tetragonal V14MoIr in P4/mmm, No. 123 | DFT (r2SCAN) | compression modulus 201 GPa
monoclinic C9H10BrNO in Cc, No. 9 | r2SCAN+rVV10 | electron effective mass at 3° from the c axis 2.4 mₑ | me* along b 2.7 mₑ | electron mass in a direction 3° away from the perpendicular to the b–c plane 17 mₑ
tetragonal Ti2FeNi9 in P4/mmm, No. 123 | DFT (r2SCAN) | Ti 3d partial density of states at the Fermi level per eV per Ti atom 0.15 | Fe 3d partial density of states at the Fermi level per eV per Fe atom 0.12 | Ni 3d partial density of states at the Fermi level per eV per Ni atom 0.38
Cr2S3 in R-3c | DFT (r2SCAN) | formation enthalpy -1.0 eV per atom; vs experiment: Cr2S3 (phase not stated): formation enthalpy = -110 kcal/mol (298 K)